DFT results

LAK on r2SCAN geometries run on low-density a-InGaZnO4 (ρ = 4.75 g/cm³), Zn atom (bonded to 4 O; 2.47 Å from the defect) at interstitial H (charge +1; as a hydroxyl; nearest metals Zn at 2.5 Å, Ga at 2.6 Å, Zn at 2.6 Å, In at 2.6 Å and In at 2.8 Å) (remark: such values missed their lab check; a learned potential made the glass) finished: ⁶⁷Zn NQCC (C_Q) = 27.0 MHz